DFT results

compound; case; functional; remark; ¹¹⁵In quadrupolar coupling constant C_Q [MHz]
amorphous InGaZnO4 (cooled at 270 K/ps); In atom (bonded to 5 O at 2.07 to 2.26 Å), defect-free, quenched sample 2; r2SCAN with semicore states; "such values missed their lab check, which had only other elements; a learned potential made the glass"; 145